Simulation summary

According to PBE+D3(BJ), zinc on the indium site (site 1 of 2) in In2Ga2AlAs5 (space group Cm, #8) (substituted fraction x = 1/6) (remark: doubtful: it includes the strain energy of another functional's geometry) has a substitution energy of 0.33 eV.